Computed values

According to optB88-vdW//rev-vdW-DF2, CH3C(CH2)OH_ads on molybdenum (110) (remark: the same calculation in rev-vdW-DF2 missed its lab check on binding energies) has a harmonic-oscillator adsorption free energy at 10 Pa, 200 °C of -0.50 eV, a harmonic-oscillator adsorption free energy at 10 Pa, 300 °C of -0.21 eV and a harmonic-oscillator adsorption free energy at 10 Pa, 400 °C of 0.07 eV.